First-principles data

ωB97X-D3(BJ) gives gaseous As(SMe)3⁻ (doublet, anion of: tris(methanethiolato)arsine) a Hirshfeld charge on the As atom of -0.04 e, a least positive Hirshfeld charge on one methanethiolato ligand of -0.47 e, a most positive Hirshfeld charge on one methanethiolato ligand of -0.25 e, a Hirshfeld spin population on the As atom of 0.47, a lowest Hirshfeld spin population on one methanethiolato ligand of 0.07 and a highest Hirshfeld spin population on one methanethiolato ligand of 0.38.